{"formula": "amorphous GaZnO_x (Ga/Zn = 1/1)", "case": "Ga atom (bonded to 4 O; 3.29 Å from the defect) at an O vacancy holding two H (charge 0; as two H on metals; the missing O was bonded to 2 Ga and 1 Zn; nearest metals Ga at 1.7 Å, Ga at 2.9 Å, Ga at 3.1 Å, Zn at 3.6 Å and Ga at 3.7 Å)", "xc": "r2SCAN", "remark": "such values missed their lab check; a learned potential made the glass; includes a lasting rearrangement of the glass", "quadrupole coupling C_Q of ⁷¹Ga [MHz]": 13.2, "field-gradient asymmetry η": 0.45}
{"formula": "cubic trinickel aluminide", "sg": "Pm3̄m", "case": "V_Al–He complex", "xc": "r2SCAN", "remark": "not checked against measurements; run without spin, though r2SCAN would give the crystal moments", "log10 of the vacancies per host atom needed to trap half of the He (100 °C)": -36.9, "log10 of the vacancies per host atom needed to trap half of the He (400 °C)": -20.4, "log10 of the vacancies per host atom needed to trap half of the He (800 °C)": -12.8}
{"formula": "aqueous reaction in which the ClO⁻ anion oxidizes the germanium–silicon bond of the SiGe model cluster GeH(SiH₃)(OH)-SiH₃", "case": "explicit solvation by 3 further H2O, 1 mol/L etchant, a pathway other than the lowest identified, oxidation proceeding in one step", "xc": "ωB97M-V/C-PCM//B3LYP-D4", "remark": "this method missed its lab check; only the oxidant's O transfer was searched, and its Cl transfer may be much faster; ωB97M-V's barriers for Ge and SiGe are far above those from measured etch rates", "Gibbs energy barrier at 25 °C (largest rise from the reactants or any minimum reached first) [kJ/mol]": 44.3}
{"formula": "perovskite-phase SrTiO₃ with Nd occupying 6 of the Sr sites and Al occupying 6 of the Ti sites in 8 formula units", "case": "one quasi-random cell, stress-free, space group Amm2, pseudocubic axes a ≤ b ≤ c, single domain at 0 K and fixed strain", "xc": "r2SCAN+rVV10 with PBEsol's Born charges and ε∞", "remark": "not checked against measurements; omits the quantum motion that keeps real SrTiO3 non-polar", "permittivity between fields of ±1 MV/cm (along a)": 31.2, "polarization induced by 1 MV/cm (along a) [μC/cm²]": 2.67, "energy density stored at 1 MV/cm (along a) [J/cm³]": 1.33}
{"formula": "tetragonal Nb₄N₃", "sg": "I4/mmm", "case": "Hᵢ migration, tunnelling ignored, orientation not specified", "xc": "r2SCAN + harmonic transition-state theory", "remark": "not checked against measurements; a lower path may have been missed", "ratio of deuterium's diffusivity to hydrogen's (100 °C)": 2.44, "ratio of deuterium's diffusivity to hydrogen's (400 °C)": 1.25, "ratio of deuterium's diffusivity to hydrogen's (800 °C)": 0.92}
{"formula": "COOH adsorbed on Mo(321) precovered with 10.8 F per nm²", "case": "1.11 nm² cell", "xc": "rev-vdW-DF2", "remark": "this method missed its lab check on clean surfaces; the layer rearranges into a higher form than its reference, and a lower one may exist", "formation energy (against H2O(g), CH4(g) and H2(g)) [eV]": 1.55, "change in adsorption energy from the clean surface (positive if weaker) [eV]": 1.17}
{"formula": "bare (110)-oriented tantalum surface", "case": "surface Ta atom (bonded to 10 Ta, and to F of the adsorbate; 0.1 Å above the adsorbate-free surface's top heavy atom; one of 4 alike) beside reacted XeF2 (split into Xe (with no bond to the surface) and 2 × F (on Ta)), surface coverage 0.81 nm⁻²", "xc": "r2SCAN ΔSCF on r2SCAN+rVV10 geometries", "remark": "its lab check passed, but had no case like this; other products may be lower", "core-level Ta 4f7/2 binding energy (from the Fermi level, calibrated to one measured line) [eV]": 22.20, "core-level Ta 4f7/2 binding-energy shift (relative to the substrate's own line) [eV]": 0.63, "initial-state part of the Ta 4f7/2 shift (relative to the substrate's own line) [eV]": 0.77, "final-state (screening) part of the Ta 4f7/2 shift (relative to the substrate's own line) [eV]": -0.14}
{"formula": "aqueous acid attack by H₃O⁺ on cluster-modeled CdSe (Cd(OH)(H₂O)₂-SeH) with hydrolytic Cd-Se bond rupture", "case": "3 additional explicit water molecules, 1 M etchant, hydrolysis", "xc": "LC-ωPBE-D3(BJ)/SMD//B3LYP-D4", "remark": "this method missed its lab check; the change with temperature is unreliable; a structure keeps a stray imaginary mode; the metal has fewer neighbors than in many solids, so may react far more easily than its film; the metal may hold too few waters; ωB97M-V's barriers on metals are below measured ones", "log10 of the Eyring rate per bond in s⁻¹ (80 °C, 1 mol/L of etchant)": 5.6, "log10 of the Eyring rate per bond in s⁻¹ (160 °C, 1 mol/L of etchant)": 7.0}
{"formula": "A-lanthanum(III) oxide", "case": "Fe(La) defect, μ_tot(q = -1) = 4 μB, μ_tot(q = -2) = 3 μB", "xc": "HISS + one-dimensional multiphonon theory with HSE06 coupling", "remark": "it has rearranged away from the named sites; a lower electronic state was found; the carrier changes its orbital on the way; a real capture probably passes through an excited state; one vibration describes it poorly; from an extrapolated curve; such values missed their lab check badly, and real capture can be far faster", "direct multiphonon capture cross-section at 300 K (electron capture at charge -1) [cm²]": 7e-19}
{"formula": "hexagonal cobalt", "sg": "P6₃/mmc", "case": "isolated 1.19 nm thick (0001) slab, thickness: 6 atomic layers, top-side adsorbate: ordered Cl at 9.6 atoms/nm², temperature: 300 K, transport direction: [112̄0]", "xc": "RPBE on rescaled PBEsol geometries", "remark": "not checked against measurements; the adsorbed atoms are so close that they probably repel and overlap; for the clean film: a lower magnetic state may have been missed", "ratio to the clean film's ballistic conductance (along the same crystal direction)": 0.793}
{"formula": "amorphous Ta2O5", "case": "reaction Ta-O + HBr → Ta-Br + H-O of one molecule with one Ta-O bond, at one 1.81 Å bond picked as typical, with the attacked Ta bonded to 5 O, and the leaving O to 2 Ta at an angle of 141° to the bond", "xc": "r2SCAN on r2SCAN+rVV10 geometries", "remark": "the same calculation in r2SCAN+rVV10 missed its lab check on reaction energies; a learned potential made the glass; other bonds change too; the search is unsure in glasses with a metal; the molecule splits at another bond first; the attacked bond doesn't fully break; the search may have missed a lower form", "reaction energy (from the free gas and the empty glass, negative if favourable) [eV]": 1.68}
{"formula": "cubic gallium(III) arsenide", "sg": "F4̄3m", "case": "substitutional Ga on the As site at the As core of the undissociated 60° dislocation, Burgers vector 1/2⟨110⟩, line along ⟨110⟩, glide plane (111), core structure: glide set, with a 5/7 ring and a single period, one defect per 16.0 Å of line", "xc": "r2SCAN", "remark": "not checked against measurements", "transition level above the bulk valence band (+2/+1, at the core) [eV]": 0.21, "transition level above the bulk valence band (+1/0, at the core) [eV]": 0.44, "transition level above the bulk valence band (+1/0, in the bulk) [eV]": 0.05, "transition level above the bulk valence band (0/-1, in the bulk) [eV]": 0.21, "transition level above the bulk valence band (-1/-2, in the bulk) [eV]": 0.52}
{"formula": "cubic calcium fluoride", "sg": "Fm3̄m", "case": "(La(Ca) + La(Ca)) complex, ground-state configuration in each charge state", "xc": "r2SCAN", "remark": "the spin is unsure; the supercell may bias an open shell's anisotropy; not checked against measurements", "slope of the formation energy with tensile biaxial strain in the (001) plane (charge 0, minimum over orientations) [meV/%]": -236, "slope of the formation energy with tensile biaxial strain in the (001) plane (charge 0, maximum over orientations) [meV/%]": -113, "slope of the formation energy with tensile strain under uniaxial stress along [110] (charge 0, minimum over orientations) [meV/%]": -63, "slope of the formation energy with tensile strain under uniaxial stress along [110] (charge 0, maximum over orientations) [meV/%]": 3}
{"formula": "atomic fluorine overlayer on the rhodium (100) surface", "case": "surface cell area 1.16 nm²", "xc": "rev-vdW-DF2", "mean formation energy per adsorbate (0.9 per nm², against F2(g)) [eV]": -2.85, "mean formation energy per adsorbate (2.6 per nm², against F2(g)) [eV]": -2.85, "mean formation energy per adsorbate (5.2 per nm², against F2(g)) [eV]": -2.82, "mean formation energy per adsorbate (7.7 per nm², against F2(g)) [eV]": -2.76, "mean formation energy per adsorbate (10.3 per nm², against F2(g)) [eV]": -2.66, "mean formation energy per adsorbate (13.8 per nm², against F2(g)) [eV]": -2.51}
{"formula": "strontium and molybdenum co-doped tetragonal-phase HfO₂ (P42/nmc), at 3.12% and 3.12% of cation sites, respectively", "case": "cell and ions relaxed to zero stress, single Hf₃₀SrMoO₆₄ SQS cell", "xc": "r2SCAN+rVV10", "remark": "the tetragonal cell is distorted, and is tetragonal only on average; the cell is held, and may deform if free", "effective polar phonon frequency [cm-1]": 200}
{"formula": "single aluminum vacancy near the interface of fully strained Al₀.₂₅Ga₀.₇₅N on (0001)-oriented GaN", "case": "6.1 Å deep in Al₀.₂₅Ga₀.₇₅N, from interface 2 (N-polar (0001̄) GaN against Al₀.₂₅Ga₀.₇₅N), 4-fold N coordinated", "xc": "HSE06", "remark": "one site in one model; the defect moves or rebonds away from this site; a broken-symmetry spin state; this method missed its lab check", "effective correlation energy U (charge +2) [eV]": 0.13, "effective correlation energy U (charge +1) [eV]": -0.36}
{"formula": "beta-silicon nitride", "case": "Naᵢ defect, direction-averaged, defect charge +1, carrier-phonon scattering not included", "xc": "r2SCAN + T-matrix and Boltzmann transport", "remark": "this method missed its lab check on dopants that give free carriers; the defect's scattering is probably a little low; this method makes the pure crystal's conductivity far too high; rough, as an atom is too loosely held to be harmonic", "lattice thermal conductivity at 300 K (1e17 defects/cm³) [W/(m K)]": 205, "lattice thermal conductivity at 300 K (1e18 defects/cm³) [W/(m K)]": 204, "lattice thermal conductivity at 300 K (1e19 defects/cm³) [W/(m K)]": 195, "lattice thermal conductivity at 300 K (1e20 defects/cm³) [W/(m K)]": 149, "lattice thermal conductivity at 300 K (1e21 defects/cm³) [W/(m K)]": 67.5}
{"formula": "O vacancy with added H near the amorphous La₂O₃/amorphous SiO₂ interface", "case": "at a depth of 1.6 Å in amorphous SiO₂ from interface 1", "xc": "r2SCAN", "remark": "one site in one model; the defect moves or rebonds away from this site; the passivant doesn't stay bonded at the defect; binding against interstitial H probably comes from the glass's unlike sites, not an attraction; an unsure charge correction; its depth differs with its charge; not checked against measurements", "binding energy (positive if bound) relative to interstitial H 3.5 Å into the amorphous SiO2 (Fermi level at mid-gap of amorphous La2O3) [eV]": 1.07}
{"formula": "CH₂* → CH* + H* on θ-CuAl₂(101) (Al/Cu-terminated)", "xc": "harmonic transition-state theory on optB88-vdW//rev-vdW-DF2", "remark": "the same calculation in rev-vdW-DF2 missed its lab check on barriers", "log10 of the forward rate constant in s⁻¹ (200 °C)": 1.3, "log10 of the forward rate constant in s⁻¹ (300 °C)": 3.3, "log10 of the forward rate constant in s⁻¹ (400 °C)": 4.8, "log10 of the backward rate constant in s⁻¹ (300 °C, per site at unit coverages)": 5.2}
{"formula": "zinc-blende ZnS", "sg": "F-43m", "case": "Au on Zn's site, net spin 2 μB at charge +1 and 1 μB at charge 0", "xc": "r2SCAN", "remark": "such energies were too low in their lab check", "vertical emission energy if radiative (electron capture at charge +1) [eV]": 2.48, "vertical photoionization energy (hole release from charge +1) [eV]": 0.23}
{"formula": "monoclinic gallia", "case": "(Mg(Ga) + Mg(Ga)) complex, charge 0, spin 1, on the Ga site with 4 O at a mean 1.84 Å and the Ga site with 6 O at a mean 2.00 Å, about C1 symmetry, nucleus: O with 1 Ga at 1.88 Å and 2 Mg at 1.97 to 2.08 Å, with the most spin", "xc": "DD-PBE0 on HSE06 geometries", "isotropic ¹⁷O hyperfine coupling a [MHz]": -28.8, "axial ¹⁷O hyperfine coupling b (A∥ = a + 2b) [MHz]": -61.4, "quadrupole coupling eQVzz/h of ¹⁷O [MHz]": -12.8, "net spin on the atom (in its Voronoi cell) [electrons]": 0.804}
{"formula": "cubic trinickel silicide", "sg": "Pm3̄m", "case": "V_Ni–S complex", "xc": "RPBE on rescaled r2SCAN geometries", "remark": "not checked against measurements; the small cell strains the interstitial, raising its energy", "log10 of the vacancies per host atom needed to trap half of the S (100 °C)": -41.0, "log10 of the vacancies per host atom needed to trap half of the S (400 °C)": -23.1, "log10 of the vacancies per host atom needed to trap half of the S (800 °C)": -14.8}
{"formula": "elementary step H₂O* ⟶ OH* + H* on a Ru(0001) surface precovered with 1,5-cyclooctadiene at 1.3 nm⁻²", "case": "1.59 nm² cell, cod: 1,5-cyclooctadiene", "xc": "harmonic transition-state theory on rev-vdW-DF2", "remark": "this method missed its lab check on clean surfaces' barriers; any barrier to entering the layer is left out", "log10 of the reaction probability per collision from the gas (300 °C, if the layer doesn't block it)": -2.7}
{"formula": "4H-silicon carbide", "sg": "P6₃mc", "case": "(F(C) + Ga(Si)) complex, 4H polytype, charge +1, spin 1/2, on the hexagonal site of Si and the quasi-cubic site of C, about C1 symmetry, nucleus: Si with 4 C at 1.84 to 1.90 Å, 3.14 Å from the atom with the most spin", "xc": "HSE06", "remark": "this charge is never the stable one; the isotropic part lacks core polarization", "isotropic ²⁹Si hyperfine coupling a [MHz]": -80.5, "axial ²⁹Si hyperfine coupling b (A∥ = a + 2b) [MHz]": -1.24}